First-principles data

Calculations on a surface Mo atom (bonded to O and 10 Mo, and to N of the adsorbate; 1.0 Å below the adsorbate-free surface's top heavy atom; one of 2 alike) beside intact adsorbed ZrCp(NMe2)3 on Mo(110), with half a layer of O in threefold hollows (2×1) (coverage 0.89 per nm²) with r2SCAN+rVV10 (remark: at best metastable, as a reacted form is lower) yield a d_Mo-O of 2.15 angstrom, a smallest bond length d(Mo–Mo) of 2.56 angstrom, a largest bonded Mo–Mo distance of 3.30 angstrom and a Mo–N(ads) bond length of 2.39 angstrom.